DFT-r2SCAN predicts that In hopping between interstitial positions in bulk 2H-MoS2 (q = +1) (remark: r2SCAN's barrier changed by -0.25 eV from the smaller supercell to the larger, so it may not be converged in the cell's size) has a migration energy barrier E_m parallel to the (0 0 1) plane of 1.43 eV.

DFT-r2SCAN predicts that vanadium hopping between interstitial positions in bixbyite Sc2O3 (q = +2, unpaired electrons: 3) has an E_mig for 3D diffusion of 2.33 eV.

CCSD(T) embedded in RPA+ predicts that C hopping between interstitial positions in monoclinic HfO2 (q = -2) (remark: this method missed its lab check) has an energy barrier for diffusion within the (1 0 0) plane of 2.08 eV.

DFT-r2SCAN gives migration of the In(Mo)–V(Mo) pair in Mo an E_mig for 3D diffusion of 1.70 eV, a highest saddle-point energy for solute jumps of 0.55 eV, an E_a for diffusion of 4.15 eV, a formation energy of a vacancy of 3.07 eV and a solute-vacancy binding energy (positive = attractive) of 0.61 eV.